First-principles data

CaCo2Si2 (100) (I4/mmm), film thickness 11.5 Å; r2SCAN; density of states N(E) averaged over approximately E_F ± 0.2 eV 0.557 states/eV per atom
MgYPdAg (110) (F-43m), film thickness 21.6 Å; PBEsol; density of states N(E) averaged over approximately E_F ± 0.2 eV 0.650 states/eV per atom
YRh2Sn (100) (I4/mmm), film thickness 4.5 Å; r²SCAN+SOC; density of states N(E) averaged over approximately E_F ± 0.2 eV 0.474 states/eV per atom
CaC12 (P6/mmm), atomically thin sheet, 1-layer; SCAN+rVV10; density of states N(E) averaged over approximately E_F ± 0.2 eV 0.182 states/eV per atom
Sc4SiPS2 (100) (I-4m2), film thickness 10.5 Å; r²SCAN+rVV10 (remark: doubtful); density of states N(E) averaged over approximately E_F ± 0.2 eV 0.261 states/eV per atom
Au3CuIn (001) (Pmmn), film thickness 15.6 Å; r2SCAN; density of states N(E) averaged over approximately E_F ± 0.2 eV 0.413 states/eV per atom
URh2Ge2 (P4/nmm); mBEEF (remark: not the ground state); density of states N(E) averaged over approximately E_F ± 0.2 eV 0.937 states/eV per atom; spin polarization near E_F 57.14 %; largest on-site spin moment 2.308 Bohr magnetons
LaNi2BiSb (100) (P4/nmm), film thickness 9.1 Å; r2SCAN; density of states N(E) averaged over approximately E_F ± 0.2 eV 0.618 states/eV per atom
Mn4AlSnC2 (P-6m2), (11-20) surface, 4.4 Å film; HISS (remark: not the ground state); density of states N(E) averaged over approximately E_F ± 0.2 eV 0.157 states/eV per atom; spin polarization near E_F 59.32 %; largest on-site spin moment 3.319 Bohr magnetons
Pt3Ni7 (C2/m); r2SCAN; density of states N(E) averaged over approximately E_F ± 0.2 eV 1.133 states/eV per atom; spin polarization near E_F -73.34 %; largest on-site spin moment 0.926 Bohr magnetons
Sn5BiSe6 (010) (C2/m), film thickness 12.4 Å; vdW-DF-C09; density of states N(E) averaged over approximately E_F ± 0.2 eV 0.310 states/eV per atom
CuAu-type NbIr (101), film thickness 4.6 Å; PBEsol (remark: doubtful: the cells may differ in a second way, such as a distortion that only some of them made, so their differences needn't come from the stated change); density of states N(E) averaged over approximately E_F ± 0.2 eV 0.842 states/eV per atom
Ru2IrSi3 (P4/mmm), (110) surface, 4.2 Å film; PBEsol (remark: doubtful); density of states N(E) averaged over approximately E_F ± 0.2 eV 0.633 states/eV per atom
SrSn2Ge2 (10-11) (P-3m1), film thickness 10.6 Å; HSE12s+SOC (remark: doubtful); density of states N(E) averaged over approximately E_F ± 0.2 eV 0.350 states/eV per atom
Zr10Ga6N (10-11) (P-31m), film thickness 8.7 Å; HSE06; density of states N(E) averaged over approximately E_F ± 0.2 eV 0.621 states/eV per atom
Ba2Bi (I4/mmm), (100) surface, 7.8 Å film; PBEsol; density of states N(E) averaged over approximately E_F ± 0.2 eV 0.863 states/eV per atom
La3RhAu, thin (110)-oriented layer, around 12 Å in thickness, indices relative to the ordered structure's axes, outermost La exchanged for Y; r2SCAN; density of states N(E) averaged over approximately E_F ± 0.2 eV 0.998 states/eV per atom
HfTi3C2N2 (11-20) (R3m), film thickness 7.7 Å; optB86b-vdW; density of states N(E) averaged over approximately E_F ± 0.2 eV 0.355 states/eV per atom
TiBi2 (100) (Fddd), film thickness 5.7 Å; rev-vdW-DF2; density of states N(E) averaged over approximately E_F ± 0.2 eV 0.689 states/eV per atom
Sc3MnNi2 (P4/mmm), (110) surface, 4.4 Å film; r2SCAN; density of states N(E) averaged over approximately E_F ± 0.2 eV 0.917 states/eV per atom; spin polarization near E_F -17.94 %; largest on-site spin moment 3.760 Bohr magnetons
Rh5Cu (C2/m); r2SCAN; density of states N(E) averaged over approximately E_F ± 0.2 eV 1.514 states/eV per atom
Ag2Cu4Al (11-20) (R3m), film thickness 6.8 Å; r²SCAN+D3(BJ)-ATM (remark: doubtful); density of states N(E) averaged over approximately E_F ± 0.2 eV 0.185 states/eV per atom
Fe2Pd8Al (C2/m), (100) surface, 13.2 Å film; PBEsol; density of states N(E) averaged over approximately E_F ± 0.2 eV 0.687 states/eV per atom; spin polarization near E_F -50.07 %; largest on-site spin moment 3.350 Bohr magnetons
FeCo5Pd2 (11-20) (P3m1), film thickness 5.1 Å; PBEsol; density of states N(E) averaged over approximately E_F ± 0.2 eV 1.008 states/eV per atom; spin polarization near E_F -64.85 %; largest on-site spin moment 2.976 Bohr magnetons